Calculated properties

formula; symmetry; system; functional; remark; result; expt.
AlBN2; P3m1, trigonal; -; GGA-PBEsol; -; ΔEf -1.07 eV atom⁻¹; -
CrAsS4; -; two-dimensional structure; GGA-PBE; not the ground state; electron affinity 5.53 eV; -
Au-Ag compound AuAg; R-3m, rhombohedral; (10-10) slab, 6.8 Å thick film; revPBE; -; electronic density of states near the Fermi level (within about 0.2 eV) 0.326 states/eV per atom; -
magnesium cadmium zinc telluride MgCdZnTe3; P3m1, trigonal; (11-20) slab, 6.8 Å thick film; PET-OMat-S (machine-learned potential); -; surface energy 0.25 J/m²; -
Nb3V; Pmma; (100) surface, 4.8 Å film; r²SCAN; -; electronic density of states near the Fermi level (within about 0.2 eV) 0.845 states/eV per atom; -
ScBSO2; Cc, monoclinic; -; MACE-MPA-0 (machine-learned potential); -; atomic volume 12.7 A^3/atom; -
Al2AsBi(11-20); P3m1, trigonal; 6.4 Å thick film; GGA-PBE; -; electron affinity 4.38 eV; -
Ga6PAs5; P3m1; Si substituting for Ga (site 4 of 6), 1 in 18; GGA-PBEsol; -; "length of lattice vector a 3.989 angstrom; length of lattice vector c 19.38 angstrom; ⟨d⟩ from the doped site to its 4 NNs 2.347 angstrom; relative change in volume per atom 0.216 %"; -
tantalum niobium oxide TaNb3O10; Cm, monoclinic; -; r²SCAN; -; atomic volume 13.8 A^3/atom; -
potassium rubidium tantalum oxide KRb3Ta4O12; Cm, monoclinic; -; SevenNet-l3i5 (machine-learned potential); -; ΔEf -2.63 eV atom⁻¹; -
rocksalt BaTe(110); -; 14.7 Å thick film; HSE; -; ionization potential 4.42 eV; BaTe (cubic, Fm-3m): ionisation energy = 4.8 eV (298 K, photoelectric threshold)
Sn4SiGe3; P3m1, trigonal; Ag_Sn (site 4 of 4), on 1 of 16 sublattice sites; r²SCAN; -; "length of lattice vector a 4.284 angstrom; length of lattice vector c 14.11 angstrom; ⟨d⟩ from the doped site to its 4 NNs 2.515 angstrom; relative change in volume per atom -1.132 %"; -